Crystal, Symmetry, Theory, Result
B3S4I, P3121, DFT-HSE06, calculated least direct gap 3.73 eV; calculated band gap with spin-orbit coupling 3.61 eV
GaInK2S4, C2/c, DFT-HSE06, calculated least direct gap 3.39 eV; calculated band gap with spin-orbit coupling 3.38 eV
CsMgHfF7, Cmcm, DFT-HSE06, calculated least direct gap 9.11 eV
SnRb2P2, Ibam, DFT-HSE06, calculated least direct gap 2.27 eV; calculated band gap with spin-orbit coupling 1.99 eV
Hg2MgTe3, Cc, DFT-HSE06, calculated least direct gap 1.05 eV
SnZr2K2O7, Pnma, DFT-HSE06, calculated least direct gap 4.87 eV; calculated band gap with spin-orbit coupling 4.87 eV
PbLi2SiO4, I-42m, DFT-HSE06, calculated least direct gap 4.56 eV; calculated band gap with spin-orbit coupling 3.76 eV
Be2ZnMgTe4, P2/m, DFT-HSE06, calculated least direct gap 1.98 eV